Compound  Space group  Case  Functional  Remark  Result
RhSm(110) surface  Pm-3m, cubic  7.2 Å film  DFT (PBEsol)  -  surface energy σ 1.07 J/m²
MnV10  C2/m, monoclinic  -  MACE-MPA-0 (machine-learned potential)  -  average volume per atom 13.0 Å³/atom
BaMg2As2  I4/mmm  (100) surface, 17.2 Å film  TASK  -  E_vac − E_CBM 2.19 eV
Hf2TiN  Immm  (010) surface, 4.1 Å film  MS0  -  WF 3.26 eV
chalcopyrite GaCuS2  -  substitutional iron impurity at the gallium site, 1 in 8  r2SCAN meta-GGA  -  cell length a 5.315 Å; c 10.52 Å; mean distance between the dopant and its 4 nearest neighbours 2.289 Å; ΔV_atom/V_atom -0.110 %
Mo3W4C7  P-6m2, hexagonal  substitutional hafnium impurity at the tungsten site (site 2 of 2), 25% Hf  DFT-LDA  -  density of states N(E) averaged over approximately EF ± 0.4 eV 0.335 states/eV per atom
CuY3Mg3Ge2  P-62m, hexagonal  -  WC  doubtful  density of states N(E) averaged over approximately EF ± 0.2 eV 0.291 states/eV per atom
Co3Si(010) surface  Cmcm, orthorhombic  11.0 Å film  r2SCAN meta-GGA  -  magnetic moment per atom 0.98 Bohr magnetons per atom
TeSe  P2_12_12_1, orthorhombic  -  DFT (PBEsol)  doubtful: this method may have relaxed the cell to another structure than the given one  cell length a 6.303 Å; unit-cell edge length b 6.568 Å; c 11.01 Å; calculated density 6.019 g/cm^3; average nearest-neighbor distance ⟨dNN⟩ 2.651 Å
In2Ag2GeO6(110) surface  C2/m, monoclinic  9.4 Å film  DFT-LDA  -  ionisation energy 5.29 eV
HfNi12Al3  P4/mmm  Ag substituting for Ni (site 3 of 5), 2.08% Ag  r2SCAN meta-GGA  -  density of states N(E) averaged over approximately EF ± 0.4 eV 0.590 states/eV per atom; spin polarisation of the electronic states near the Fermi level -41.60 %; cell spin magnetic moment 9.001 Bohr magnetons; maximum local spin moment 0.400 Bohr magnetons
CuGePS  R3m  (11-20) surface, 9.3 Å film  SevenNet-l3i5 (machine-learned potential)  -  surface energy σ 0.48 J/m²
Cu2PtCo  P4mm, tetragonal  substitutional palladium impurity at the platinum site, 1 in 8  r2SCAN meta-GGA  -  substitutional energy 0.25 eV
Cu3NiCo2  P3m1, trigonal  -  EAM (force field)  -  B0 141 GPa
ordered Mg0.5Zn0.5Se  P3m1, trigonal  substitutional antimony impurity at the selenium site (site 6 of 6), 5.56% Sb  DFT (PBEsol)  -  cell spin magnetic moment 1 Bohr magnetons; maximum local spin moment 0.193 Bohr magnetons
In2Hf5(100) surface  C2/m, monoclinic  18.9 Å film  MACE-MPA-0 (machine-learned potential)  -  surface energy σ 1.68 J/m²
Al3In2P2Sb3  Cm, monoclinic  neutral indium vacancy (next to 4 P), 30-atom cell  PBEsol+SOC  doubtful: the moment doesn't fit the electron count, so bands are partly filled on this k-mesh  cell spin magnetic moment 0.627 Bohr magnetons; maximum local spin moment 0.191 Bohr magnetons; maximum absolute local orbital moment 0.001 Bohr magnetons
VTaO5  P-1, triclinic  -  HSE06 hybrid DFT  doubtful: it includes the strain energy of another functional's geometry  energy relative to the composition-weighted average of Ta2O5 and V2O5 in their C2/c forms 22.79 meV/atom
BiAlNi2Ti2(110) surface  I-42d, tetragonal  10.3 Å film  HISS+SOC  -  theoretical energy band gap 0.45 eV
zinc-blende GaN  F-43m, cubic  substitutional arsenic impurity at the gallium site, 1 in 16  HSE06 hybrid DFT  -  cell length a 4.529 Å; mean distance between the dopant and its 4 nearest neighbours 2.107 Å; ΔV_atom/V_atom 2.120 %
CoCrB  Fmmm, orthorhombic  neutral cobalt-on-chromium antisite, 36-atom cell  DFT (PBEsol)  -  average nearest-neighbor outward relaxation at the defect site -0.005 Å; largest displacement magnitude among host-lattice atoms 0.053 Å
Zn2SnSiN4  Pmn21  Bi substituting for Si, 1 in 4  HSE06 hybrid DFT  -  theoretical width of the largest electronic gap close to EF 0.919 eV; theoretical HOMO-LUMO gap 0.284 eV; cell spin magnetic moment 1 Bohr magnetons; maximum local spin moment 0.171 Bohr magnetons
Al4BaS7  Pmn2_1, orthorhombic  substitutional phosphorus impurity at the sulfur site (site 3 of 4), 1 in 14  DFT (PBEsol)  -  cell spin magnetic moment 1 Bohr magnetons; maximum local spin moment 0.371 Bohr magnetons
CaSrSe2S2  Pnc2, orthorhombic  -  HSE06 hybrid DFT  -  theoretical energy band gap 1.83 eV